DFT results

MgGa₂GeN₄ (I4̄, tetragonal), under biaxial strain of -0.75% in the (001) plane / DFT (PBEsol) / relative change in the (001) interplanar spacing 0.805 %
SnPtS2Te2 (P2/m), -1.5% biaxial strain in the (001) plane / DFT (PBEsol) / relative change in the (001) interplanar spacing 1.121 %
SrSnO₃ (P4/mbm, tetragonal), under biaxial strain of +1.6% in the (001) plane / DFT (PBE) / relative change in the (001) interplanar spacing -1.040 %
HfNi₂Si₂ (I4/mmm, tetragonal), under biaxial strain of -1% in the (001) plane / DFT (PBEsol) / relative change in the (001) interplanar spacing 1.091 %
RhCd₂ (P4/mmm, tetragonal), under biaxial strain of +1.6% in the (001) plane / DFT (PBEsol) / relative change in the (001) interplanar spacing -1.319 %
BaSrZr₂O₆ (P4/mmm, tetragonal), under biaxial strain of -0.75% in the (001) plane / DFT (PBEsol) / relative change in the (001) interplanar spacing 0.370 %
Li₂PbNAs (P4/mmm, tetragonal), under biaxial strain of -0.5% in the (001) plane / DFT (PBE) / relative change in the (001) interplanar spacing 0.242 %
In₂GaAlN₄ (I4̄, tetragonal), under biaxial strain of -1.5% in the (001) plane / DFT (PBEsol) / relative change in the (001) interplanar spacing 1.847 %
Au₃Cu₂Ag₃ (P4̄m2, tetragonal), under biaxial strain of +3% in the (001) plane / DFT (PBE) / relative change in the (001) interplanar spacing -4.519 %
Cs₂LiAsI₆ (P4/mmm, tetragonal), under biaxial strain of +3% in the (001) plane / DFT (PBEsol) / relative change in the (001) interplanar spacing -2.294 %
NbZrCrN3 (I4mm), +0.5% biaxial strain in the (001) plane / DFT (PBE) / relative change in the (001) interplanar spacing -0.337 %
HfAgGa₂ (P4/mmm, tetragonal), under biaxial strain of +3% in the (001) plane / DFT (r2SCAN) / relative change in the (001) interplanar spacing -2.985 %
YPaO₄ (I4₁/amd, tetragonal), under biaxial strain of +3% in the (001) plane / DFT (r2SCAN) / relative change in the (001) interplanar spacing -1.442 %
La3Ni2B2N3 (I4/mmm), -2.4% biaxial strain in the (001) plane / DFT (r2SCAN) / relative change in the (001) interplanar spacing 2.905 %
Cs2RbTaO8 (I-42m), +2% biaxial strain in the (001) plane / DFT (LDA) / relative change in the (001) interplanar spacing -1.246 %
Mg2HgSeTe2 (I-4m2), +3.6% biaxial strain in the (001) plane / DFT (PBEsol) / relative change in the (001) interplanar spacing -6.184 %
Zr₃HfO₈ (P4̄m2, tetragonal), under biaxial strain of +2.25% in the (001) plane / DFT (PBEsol) / relative change in the (001) interplanar spacing -0.843 %
cuprostibite (Cu₂Sb), under biaxial strain of -0.75% in the (001) plane / DFT (PBE) / relative change in the (001) interplanar spacing 0.643 %
C11b WSi₂, under biaxial strain of -0.8% in the (001) plane / DFT (PBE) / relative change in the (001) interplanar spacing 0.295 %
Pb₃STe₂ (I4/mmm, tetragonal), under biaxial strain of -1.6% in the (001) plane / DFT (r2SCAN) / relative change in the (001) interplanar spacing 0.293 %
AgCuGa₂Se₄ (I4̄, tetragonal), under biaxial strain of -1% in the (001) plane / DFT (PBEsol) / relative change in the (001) interplanar spacing 1.300 %
Sn2Si3Ge5 (I-4m2), +2.4% biaxial strain in the (001) plane / DFT (PBEsol) / relative change in the (001) interplanar spacing -2.055 %
In₂PAs (P4̄m2, tetragonal), under biaxial strain of +2% in the (001) plane / DFT (LDA) / relative change in the (001) interplanar spacing -2.250 %
L10 CoPd, under biaxial strain of +1% in the (001) plane / DFT (PBEsol) / relative change in the (001) interplanar spacing -1.092 %
ScAlN₂ (P4/mmm, tetragonal), under biaxial strain of +1% in the (001) plane / DFT (PBE) / relative change in the (001) interplanar spacing -0.692 %
NbZrO₄ (P4̄m2, tetragonal), under biaxial strain of -2.4% in the (001) plane / DFT (PBEsol) / relative change in the (001) interplanar spacing 1.393 %
NiCu₂ (I4/mmm, tetragonal), under biaxial strain of +0.8% in the (001) plane / DFT (PBE) / relative change in the (001) interplanar spacing -1.177 %
MnCoAs (P4/nmm, tetragonal), under biaxial strain of +2% in the (001) plane / DFT (PBEsol) / relative change in the (001) interplanar spacing -1.188 %
Ti₇C₃N₄ (I4mm, tetragonal), under biaxial strain of +2% in the (001) plane / DFT (PBEsol) / relative change in the (001) interplanar spacing -0.847 %
Fe₅Co₄Pd (P4/mmm, tetragonal), under biaxial strain of -1% in the (001) plane / DFT (PBE) / relative change in the (001) interplanar spacing 1.371 %
HP3-SiS₂, under biaxial strain of -1.5% in the (001) plane / DFT (LDA) / relative change in the (001) interplanar spacing 1.823 %
Hf3ZrO8 (P-4m2), +2.4% biaxial strain in the (001) plane / DFT (PBE) / relative change in the (001) interplanar spacing -0.837 %